Calculated properties

Task: estimate the transition-state theory on optB88-vdW//r2SCAN+rVV10 (no better than guessing on published processes) result for the initial uptake of MoOF4 after the inhibitor (dimethylamino)trimethylsilane (100 Pa; a full layer wherever it stays) on bare Mo(110) versus amorphous Si₃N₄ with 4.3 NH₂ and 4.3 NH per nm² (precursor pressure of 10 Pa) (remark: r2SCAN+rVV10 missed its lab check on sticking probabilities; first steps on ideal surfaces, not a film's selectivity; one patch of a glass that a learned potential made; the slab has a lower form; this approach missed its lab check on selectivity; uptake on Mo(110) may be too high).
Answer: log10 of the uptake rate ratio of Mo(110) to Si₃N₄ at 250 °C 0.0, log10 of the uptake rate ratio of Mo(110) to Si₃N₄ at 400 °C 0.0 and log10 of the uptake rate ratio of Mo(110) to Si₃N₄ at 550 °C 0.0